Computed values

Q: What does HSE give for Na2ZnNb(PO4)3 in Cc, monoclinic?
A: The formation energy is -2.33 eV per atom.

Task: estimate the r²SCAN result for K2GeF6 in P63mc.
Answer: formation energy -3.00 eV per atom
In the lab, K2GeF6 (P-3m1) shows a formation enthalpy of -2603 kJ/mol (298 K).

Q: What does GGA-PBEsol give for ZrInAl in I4_1/amd, tetragonal?
A: The formation energy is -0.44 eV per atom.

Task: estimate the r²SCAN result for La3BiO2 in I4/mmm.
Answer: formation energy -2.42 eV per atom

Task: estimate the r²SCAN result for ScWSi in P-62m, hexagonal.
Answer: formation energy -0.38 eV per atom

Q: What does r²SCAN give for BiZrO4 in P-1, triclinic?
A: The formation energy is -2.38 eV per atom.

Task: estimate the r²SCAN result for h-yttrium indate.
Answer: formation energy -2.86 eV per atom

Task: estimate the HSE result for La7Y24VO48 in R-3, rhombohedral.
Answer: formation energy -3.62 eV per atom

Task: estimate the r2SCAN+rVV10 result for Ag8Cu8Zn8Sn7TcSe32 in C2.
Answer: formation energy -0.40 eV per atom

Q: What does HSE06+D3 give for GeSb4S7 in P-3m1, trigonal?
A: The formation energy is -0.22 eV per atom.

Q: What does r2SCANh give for AgCu2AsTe4 in I-42m, tetragonal?
A: The formation energy is -0.09 eV per atom.

Q: What does r2SCAN+rVV10 give for Ag16Zn8Sn7VTe8S24 in Cm?
A: The formation energy is -0.41 eV per atom.

Task: estimate the GGA-PBEsol result for Sc2Ni2Si in Immm, orthorhombic.
Answer: formation energy -0.75 eV per atom

Q: What does r²SCAN give for TcAl in Cmmm, orthorhombic (spin-paired calculation)?
A: The formation energy is -0.33 eV per atom.

Task: estimate the r²SCAN result for BaNbMo2Te3 in P21/m.
Answer: formation energy -0.87 eV per atom

Task: estimate the r2SCANh result for SnNb2Si(PO4)6 in R3.
Answer: formation energy -2.54 eV per atom

Task: estimate the r2SCAN+rVV10 result for ScSb3Te6 in P2_1/m, monoclinic.
Answer: formation energy -0.39 eV per atom

Task: estimate the HSE result for LiTl2CuSe4 in I-4, tetragonal.
Answer: formation energy -0.52 eV per atom

Q: What does r2SCANh give for Y7IrV8O32 in I-4, tetragonal?
A: The formation energy is -3.03 eV per atom.

Q: What does r²SCAN give for Ag2CdO4 in I4_1/amd, tetragonal?
A: The formation energy is -0.36 eV per atom.

Task: estimate the r²SCAN result for perovskite KNiF3 in Pm-3m.
Answer: formation energy -2.64 eV per atom

Task: estimate the HSEsol result for Ag2HgGeSeS3 in Cm.
Answer: formation energy -0.30 eV per atom

Task: estimate the r2SCAN+rVV10 result for Sr3CdO4 in Cmmm, orthorhombic.
Answer: formation energy -2.58 eV per atom

Q: What does r2SCAN+rVV10 give for ScCrC2 in P63/mmc?
A: The formation energy is -0.41 eV per atom.

Q: What does r²SCAN give for Ba3IrAu in P2_1/m, monoclinic?
A: The formation energy is -0.43 eV per atom.

Q: What does r²SCAN give for HfMnB3 in Cmcm, orthorhombic (spin-paired calculation)?
A: The formation energy is -0.61 eV per atom.

Task: estimate the r2SCANh result for Bi8OsSb3S16Br4 in P-1, triclinic.
Answer: formation energy -0.40 eV per atom

Q: What does r2SCAN+rVV10 give for Na2ZnI4 in Pnma, orthorhombic?
A: The formation energy is -1.12 eV per atom.

Q: What does r2SCAN+rVV10 give for BiMgCrO5 in P2_1/c, monoclinic?
A: The formation energy is -2.06 eV per atom.

Task: estimate the HSE result for MgZn2S3 in Cmc2_1, orthorhombic.
Answer: formation energy -1.17 eV per atom

Task: estimate the optB86b-vdW result for SnGeS2 in Pmc21.
Answer: formation energy -0.43 eV per atom

Q: What does r2SCANh give for In26IrN27 in F-43m, cubic?
A: The formation energy is -0.01 eV per atom.